First-principles data

At the WC level, delafossite CuYO₂ (R3̄m, No. 166) (under biaxial strain of +2.4% in the (0001) plane) shows a volume of 16 Å³ per atom.